Calculations on γ-trigermanium tetranitride with HSE06 hybrid DFT yield a computed energy band gap of 3.43 eV.